DFT results

We ran r²SCAN on N_Ga in α-GaN (charge +2, Cs symmetry, local vibrational mode: the highest of 7, mainly a stretch of N-N) and found that its kinetic energy distribution (KED) fraction for the N atom in the defect is 0.61, its normalised kinetic energy distribution (KED) weight in the mode for a neighbouring N atom 1.30 Å away from the defect's N is 0.35 and its angle between the c axis and the displacement of the defect N atom is 14 degrees. We ran r²SCAN on H_i in Si-I (charge +1, D3d symmetry, local vibrational mode: the only one, an asymmetric Si-H-Si stretch) and found that its kinetic energy distribution (KED) fraction for the H atom in the defect is 0.99 and its angle of the mode eigenvector to a ⟨111⟩ axis at the defect's hydrogen atom is 0 degrees. We ran r²SCAN on C_Si-Ga_Si in α-quartz SiO2 (charge -1, C1 symmetry, local vibrational mode: the 2nd highest of 5, in a phonon gap) and found that its kinetic energy distribution (KED) fraction for the C atom in the defect is 0.51, its squared amplitude of the normalised mass-weighted eigenvector on one O atom at a distance of 1.42 Å from the defect C is 0.12, its squared amplitude of the normalised mass-weighted eigenvector on one O atom at a distance of 1.43 Å from the defect C is 0.11, its squared amplitude of the normalized mass-weighted eigenvector on a nearby Si atom (larger value of 2 such atoms) is 0.04, its squared amplitude of the normalised mass-weighted eigenvector on one O atom at a distance of 1.33 Å from the defect C is 0.03 and its modal KE fraction (nearby Si, lower value of 2) is 0.02. When O_i in 4H-SiC in P6_3mc, hexagonal (4H polytype, charge 0, Cs symmetry, local vibrational mode: the only one, an asymmetric C-O-Si stretch) is calculated with r²SCAN, the kinetic energy distribution (KED) fraction for the O atom in the defect is 0.61, the mode KE fraction on one C (1.41 Å from defect O) is 0.31, the mode KE fraction on one Si (1.59 Å from defect O) is 0.05 and the angle between the c axis and the displacement of the defect O atom is 7 degrees. When Sn_Hf-H_i in monoclinic HfO2 in P2_1/c, monoclinic (charge -1, C1 symmetry, local vibrational mode: the 2nd highest of 3) is calculated with r²SCAN, the kinetic energy distribution (KED) fraction for the H atom in the defect is 0.97. We ran r²SCAN on C on Si's site next to C on Si's site in beta-Si3N4 in P63/m (charge -2, Cs symmetry, local vibrational mode: the 2nd highest of 3 found about its light atoms, in a phonon gap) (remark: further local modes may be missing) and found that its fraction of the mode's kinetic energy on a nearby Si atom (largest contribution among 3 such atoms) is 0.04, its mode kinetic energy fraction on the 2nd-largest contributor of 3 nearby Si atoms is 0.03 and its mode kinetic energy fraction on the 3rd-largest contributor of 3 nearby Si atoms is 0.03.